Simulation summary

## MgTe (F-43m)
M06 results
calculated band gap Eg: 4.08 eV
experiment: band gap 3.4 eV (zincblende, direct, low temperature)